When Ir3ZnB2 (space group #51) is calculated with DFT-r2SCAN, the mean Bader charge (Ir) is -0.36 e, the mean Bader charge (Zn) is 0.57 e and the mean Bader charge (B) is 0.25 e.
We ran r²SCAN+rVV10 on CuInCr4Te8 (space group #216) and found that its bulk modulus is 59 GPa.
When Na2NiRh2Se6 (space group #12) is calculated with r²SCAN shifted to the HSE06 gap, the calculated onset above band gap is 0.29 eV, the onset of direct absorption at 10 per μm is 1.25 eV, the direct absorption at 589 nm is 23 per μm and the efficiency of an ideal solar cell 0.5 μm thick by direct absorption is 21.6 %.
We ran DFT-r2SCAN on Li4Y3SbS8 (space group #166) and found that its electrons per atom (filled shells, Y 4d) is 1.8, its electrons per atom (filled shells, Sb 5s) is 1.9, its band centre from the valence band top (filled shells, Sb 5s) is -7.71 eV, its electrons per atom (filled shells, Sb 5p) is 2.2, its electrons per atom (filled shells, S 3p) is 4.9 and its band centre from the valence band top (filled shells, S 3p) is -2.54 eV.
When Ba3Al2Ge4 (space group #12) is calculated with DFT-r2SCAN, the reflectance (450 nm) is 49 %, the reflectance (550 nm) is 48 %, the reflectance (633 nm) is 47 % and the reflectance (650 nm) is 47 %.
When BiScTe3 (space group #160) is calculated with r²SCAN+rVV10, the quadrupole coupling size (Sc) is 1.16 MHz and the highest NQR line (Sc) is 0.248 MHz.
When La2Au3As3 (space group #193) is calculated with r²SCAN+rVV10, the absorption of a small sphere in water (400 to 700 nm) is 14 μm²/μm³ and the absorption of a small sphere in water (700 to 1350 nm) is 2.7 μm²/μm³.
When Mg14CrCu (space group #187) is calculated with DFT-r2SCAN, the states at the Fermi level per eV per atom of its element (Cr 3d) is 0.32 and the states at the Fermi level per eV per atom of its element (Cu 3d) is 0.051.